When the lanthanum thorium nitride LaThN₂ (R3̄m) is calculated with the bands' velocities (r2SCAN, with PBEsol's spin-orbit correction), the r2SCAN plasma energy including any spin-orbit correction is 4.82 eV.
We ran the bands' velocities (r2SCAN, with PBEsol's spin-orbit correction) on AuCdIn (F-43m) and found that its r2SCAN plasma energy including any spin-orbit correction is 7.99 eV.